r2SCAN+rVV10 gives VOF in Pna21, #33 a mass density of 4.49 g/cc, a decomposition energy (negative if stable) of 58 meV per atom and a cohesive energy of the solid of 5.84 eV atom⁻¹. Measurements on VOF (rutile, P42/mnm) find a density of 4.46 g/cm³ (directly observed density).